- AgPt4La [No. 216], Au(Ag), 1/4 substitution: BLYP energy of substitution -0.08 eV
- Al2Ag2Y [No. 67], In(Al) (5-fold site), 1/12 substitution: AM05 (remark: doubtful: it includes the strain energy of another functional's geometry) energy of substitution 0.36 eV